First-principles data

We ran r2SCAN on a two-dimensional structure of WSeTe (two layers, parallel, Te over a hollow) (remark: doubtful) and found that its CBM depth below vacuum is 4.48 eV.
When a two-dimensional structure of platinum disulfide (PtS2) (two layers, turned 180°, S over S) is calculated with LDA, the CBM depth below vacuum is 5.00 eV.
We ran HSE06@PBE on a sheet of CdCl2 (two layers, turned 180°, Cl over Cd) and found that its CBM depth below vacuum is 3.81 eV.
When a two-dimensional structure of SnSSe (two layers, parallel, Se over Se) is calculated with r2SCAN+D3(BJ) (remark: doubtful), the CBM depth below vacuum is 5.55 eV.
When a two-dimensional structure of boron phosphide (BP) is calculated with rev-vdW-DF2, the CBM depth below vacuum is 4.33 eV.
We ran PBE+D3(BJ) on a two-dimensional structure of WSTe (two layers, turned 180°, S over Te) (remark: doubtful) and found that its CBM depth below vacuum is 3.01 eV.
When a two-dimensional structure of indium gallium telluride InGaTe2 (two layers, turned 180°, Te over In) is calculated with SCAN (remark: doubtful), the CBM depth below vacuum is 4.36 eV.
We ran HSEsol on a sheet of MoSSe (two layers, parallel, S over Se) (remark: doubtful) and found that its CBM depth below vacuum is 3.49 eV.
When a two-dimensional structure of platinum dioxide (PtO2) (two layers, parallel, O over O) is calculated with PBE+D3(BJ), the CBM depth below vacuum is 5.39 eV.
When a sheet of BiSbSeTe2 (two layers, parallel, Te over Sb) is calculated with PBE+D3 (remark: doubtful), the CBM depth below vacuum is 4.37 eV.
When a two-dimensional structure of tungsten ditelluride (WTe2) (two layers, turned 180°, Te over a hollow) is calculated with rev-vdW-DF2, the CBM depth below vacuum is 3.85 eV.
We ran r2SCAN on a two-dimensional structure of HgGeSe2 (remark: doubtful) and found that its CBM depth below vacuum is 5.54 eV.
When a two-dimensional structure of ZrSeTe (two layers, turned 180°, Te over Zr) is calculated with r2SCAN (remark: doubtful), the CBM depth below vacuum is 5.25 eV.
When a sheet of BiSbSe3 is calculated with HSE06+D3(BJ) (remark: doubtful), the CBM depth below vacuum is 4.77 eV.
When a two-dimensional structure of ScBiSe2Te (two layers, parallel, Te over a deeper Se) is calculated with LDA (remark: doubtful), the CBM depth below vacuum is 6.37 eV.
We ran HSE06 on a two-dimensional structure of molybdenum disulfide (MoS2) (two layers, turned 180°, S over S) and found that its CBM depth below vacuum is 4.01 eV.
When a two-dimensional structure of ZrSSe is calculated with LDA (remark: doubtful), the CBM depth below vacuum is 5.48 eV.
We ran PBEsol+D3 on a two-dimensional structure of tin disulfide (SnS2) (two layers, parallel, S over S) and found that its CBM depth below vacuum is 5.38 eV.
When a sheet of InGaS2 (two layers, turned 180°, S over In) is calculated with BLYP+D3 (remark: doubtful), the CBM depth below vacuum is 4.45 eV.
We ran r2SCAN+D3(BJ) on a two-dimensional structure of bismuth sulfide (Bi2S3) and found that its CBM depth below vacuum is 5.19 eV.
We ran HSE06@PBE on a two-dimensional structure of Ga2TeSe (remark: doubtful) and found that its CBM depth below vacuum is 3.85 eV.
We ran r2SCAN on a two-dimensional structure of antimony telluride (Sb2Te3) (two layers, turned 180°, Te over Sb) (remark: doubtful) and found that its CBM depth below vacuum is 4.15 eV.
We ran vdW-DF2 on a two-dimensional structure of ScSbSeTe2 (two layers, turned 180°, Te over Sc) (remark: doubtful: the smearing may have much effect on the result) and found that its CBM depth below vacuum is 5.70 eV.
When a two-dimensional structure of indium monotelluride (InTe) is calculated with PBEsol+D3, the CBM depth below vacuum is 3.77 eV.